{"formula": "In2Al2AsP3", "sg": "P3m1", "xc": "DFT-HSE06", "calculated min. direct gap [eV]": 1.805}
{"formula": "InSc2YN4", "sg": "P4mm", "case": "(001) plane strained biaxially by +2.25%, remaining dimensions unchanged", "xc": "PBE0", "calculated min. direct gap [eV]": 2.221}
{"formula": "Be3ZnS3Se", "sg": "R3m", "xc": "DFT-HSE06", "calculated min. direct gap [eV]": 3.776}
{"formula": "YLiSeTe", "sg": "P3m1", "case": "with the lattice vectors of LiScSeTe", "xc": "DFT-HSE06", "calculated min. direct gap [eV]": 3.059}
{"formula": "RhPTe", "sg": "P2_13", "xc": "DSH", "calculated min. direct gap [eV]": 1.530}
{"formula": "AlGa2InO6", "sg": "R-3", "case": "(0001) biaxial strain, ε = +1.5%", "xc": "DFT-HSE06", "calculated min. direct gap [eV]": 4.234}
{"formula": "Mo2WS2Se4", "sg": "Cm", "xc": "B3LYP", "calculated min. direct gap [eV]": 2.281}
{"formula": "SnBaSb2O8", "sg": "P-3m1", "xc": "WC", "calculated min. direct gap [eV]": 1.534}